We ran r2SCAN on the (010) surface plane of FeCoSi (Pnma) (d_slab = 7.4 Å) (remark: doubtful: it includes the strain energy of another functional's geometry) and found that its surface formation energy is 1.63 J/m².